Calculations on Zn2STe (P-4m2) with PBEsol on HSE06 bands + spin-orbit coupling yield a hole mobility at 300 K (in the basal plane) of 222.8 cm²/(V s), a hole mobility at 300 K (along c) of 106.0 cm²/(V s), a hole mobility at 300 K (in the strained plane, on average) of 222.8 cm²/(V s) and a hole mobility at 300 K (normal to the strained plane) of 106.0 cm²/(V s).

With PBEsol on HSE06 bands + spin-orbit coupling, we obtain for ordered Ge0.5Si0.5C (R3m) (remark: doubtful) a hole mobility at 300 K (in the basal plane) of 449.1 cm²/(V s), a hole mobility at 300 K (along c) of 51.02 cm²/(V s), a hole mobility at 300 K (in the strained plane, on average) of 449.1 cm²/(V s) and a hole mobility at 300 K (normal to the strained plane) of 51.02 cm²/(V s).

Calculations on 2H-tin disulfide with PBEsol on HSE06 bands + spin-orbit coupling yield a hole mobility at 300 K (in the basal plane) of 5.702 cm²/(V s), a hole mobility at 300 K (along c) of 36.06 cm²/(V s), a hole mobility at 300 K (in the strained plane, on average) of 5.702 cm²/(V s) and a hole mobility at 300 K (normal to the strained plane) of 36.06 cm²/(V s).

Calculations on InGaAlN3 (P3m1) with PBEsol on HSE06 bands + spin-orbit coupling yield a hole mobility at 300 K (in the basal plane) of 42.39 cm²/(V s), a hole mobility at 300 K (along c) of 2.991 cm²/(V s), a hole mobility at 300 K (in the strained plane, on average) of 42.39 cm²/(V s) and a hole mobility at 300 K (normal to the strained plane) of 2.991 cm²/(V s).

With PBEsol on HSE06 bands + spin-orbit coupling, we obtain for ordered ZnS0.5Se0.5 (P-4m2) a hole mobility at 300 K (in the basal plane) of 78.55 cm²/(V s), a hole mobility at 300 K (along c) of 56.09 cm²/(V s), a hole mobility at 300 K (in the strained plane, on average) of 78.55 cm²/(V s) and a hole mobility at 300 K (normal to the strained plane) of 56.09 cm²/(V s).

With PBEsol on HSE06 bands + spin-orbit coupling, we obtain for ScAl2N3 (I-4m2) a hole mobility at 300 K (in the basal plane) of 18.57 cm²/(V s), a hole mobility at 300 K (along c) of 26.84 cm²/(V s), a hole mobility at 300 K (along the stress) of 18.57 cm²/(V s) and a hole mobility at 300 K (across the stress, on average) of 22.70 cm²/(V s).

Calculations on ordered AlP0.5Sb0.5 (P-4m2) with PBEsol on HSE06 bands + spin-orbit coupling yield a hole mobility at 300 K (in the basal plane) of 763.6 cm²/(V s), a hole mobility at 300 K (along c) of 435.2 cm²/(V s), a hole mobility at 300 K (along the stress) of 435.2 cm²/(V s) and a hole mobility at 300 K (across the stress, on average) of 763.6 cm²/(V s).

With PBEsol on HSE06 bands + spin-orbit coupling, we obtain for wurtzite ZnS (P63mc) a hole mobility at 300 K (in the basal plane) of 46.04 cm²/(V s), a hole mobility at 300 K (along c) of 30.83 cm²/(V s), a hole mobility at 300 K (in the strained plane, on average) of 46.04 cm²/(V s) and a hole mobility at 300 K (normal to the strained plane) of 30.83 cm²/(V s). Experiment gives ZnS (phase not stated) a hole mobility of 10 cm²/(V s) (300 K, high-purity). Experiment gives ZnS (β, zincblende, F-43m) a hole mobility of 10 cm²/(V s).

Calculations on ordered In0.5Ga0.5N (R-3m) with PBEsol on HSE06 bands + spin-orbit coupling yield a hole mobility at 300 K (in the basal plane) of 58.53 cm²/(V s), a hole mobility at 300 K (along c) of 111.2 cm²/(V s), a hole mobility at 300 K (in the strained plane, on average) of 58.53 cm²/(V s) and a hole mobility at 300 K (normal to the strained plane) of 111.2 cm²/(V s).

With PBEsol on HSE06 bands + spin-orbit coupling, we obtain for rhombohedral aluminum carbide a hole mobility at 300 K (in the basal plane) of 28.26 cm²/(V s), a hole mobility at 300 K (along c) of 10.95 cm²/(V s), a hole mobility at 300 K (in the strained plane, on average) of 28.26 cm²/(V s) and a hole mobility at 300 K (normal to the strained plane) of 10.95 cm²/(V s).

Calculations on ordered In0.5Al0.5N (P3m1) with PBEsol on HSE06 bands + spin-orbit coupling yield a hole mobility at 300 K (in the basal plane) of 44.55 cm²/(V s), a hole mobility at 300 K (along c) of 15.44 cm²/(V s), a hole mobility at 300 K (in the strained plane, on average) of 44.55 cm²/(V s) and a hole mobility at 300 K (normal to the strained plane) of 15.44 cm²/(V s).

Calculations on gallium nitride (GaN) with PBEsol on HSE06 bands + spin-orbit coupling yield a hole mobility at 300 K (in the basal plane) of 64.78 cm²/(V s), a hole mobility at 300 K (along c) of 49.14 cm²/(V s), a hole mobility at 300 K (in the strained plane, on average) of 56.96 cm²/(V s) and a hole mobility at 300 K (normal to the strained plane) of 64.78 cm²/(V s). Experiment gives it a hole mobility of 30 cm²/(V s) (wurtzite, 300 K), a hole mobility of 30 cm²/(V s) (wurtzite) and a hole mobility of 10 cm²/(V s) (hexagonal, 300 K).

Calculations on wurtzite AlN (P63mc) with PBEsol on HSE06 bands + spin-orbit coupling yield a hole mobility at 300 K (in the basal plane) of 26.85 cm²/(V s), a hole mobility at 300 K (along c) of 153.9 cm²/(V s), a hole mobility at 300 K (in the strained plane, on average) of 90.38 cm²/(V s) and a hole mobility at 300 K (normal to the strained plane) of 26.85 cm²/(V s). Experimentally, AlN (P63mc) has a hole mobility of 14 cm²/(V s) (wurtzite, 300 K, intrinsic), a hole mobility of 14 cm²/(V s) (298 K) and a hole mobility of 14 cm²/(V s) (wurtzite, highest value).

With PBEsol on HSE06 bands + spin-orbit coupling, we obtain for SrGaGeH (P3m1) a hole mobility at 300 K (in the basal plane) of 429.2 cm²/(V s), a hole mobility at 300 K (along c) of 218.5 cm²/(V s), a hole mobility at 300 K (in the strained plane, on average) of 429.2 cm²/(V s) and a hole mobility at 300 K (normal to the strained plane) of 218.5 cm²/(V s).

With PBEsol on HSE06 bands + spin-orbit coupling, we obtain for AlBAs2 (R3m) a hole mobility at 300 K (in the basal plane) of 856.8 cm²/(V s), a hole mobility at 300 K (along c) of 196.6 cm²/(V s), a hole mobility at 300 K (in the strained plane, on average) of 856.8 cm²/(V s) and a hole mobility at 300 K (normal to the strained plane) of 196.6 cm²/(V s).

With PBEsol on HSE06 bands + spin-orbit coupling, we obtain for B2AsSb (R3m) a hole mobility at 300 K (in the basal plane) of 4081 cm²/(V s), a hole mobility at 300 K (along c) of 1229 cm²/(V s), a hole mobility at 300 K (along the stress) of 1229 cm²/(V s) and a hole mobility at 300 K (across the stress, on average) of 4081 cm²/(V s).

With PBEsol on HSE06 bands + spin-orbit coupling, we obtain for CaGaSiH (P3m1) a hole mobility at 300 K (in the basal plane) of 468.2 cm²/(V s), a hole mobility at 300 K (along c) of 329.4 cm²/(V s), a hole mobility at 300 K (in the strained plane, on average) of 468.2 cm²/(V s) and a hole mobility at 300 K (normal to the strained plane) of 329.4 cm²/(V s).

Calculations on ordered Sc0.5In0.5N (P3m1) with PBEsol on HSE06 bands + spin-orbit coupling yield a hole mobility at 300 K (in the basal plane) of 24.82 cm²/(V s), a hole mobility at 300 K (along c) of 0.200 cm²/(V s), a hole mobility at 300 K (in the strained plane, on average) of 24.82 cm²/(V s) and a hole mobility at 300 K (normal to the strained plane) of 0.200 cm²/(V s).

With PBEsol on HSE06 bands + spin-orbit coupling, we obtain for ordered In0.5Al0.5P (P3m1) a hole mobility at 300 K (in the basal plane) of 181.4 cm²/(V s), a hole mobility at 300 K (along c) of 76.41 cm²/(V s), a hole mobility at 300 K (in the strained plane, on average) of 181.4 cm²/(V s) and a hole mobility at 300 K (normal to the strained plane) of 76.41 cm²/(V s).